With AM05, we obtain for MgZnSi (space group F-43m, cubic) an average volume per atom of 17.5 Å³/atom.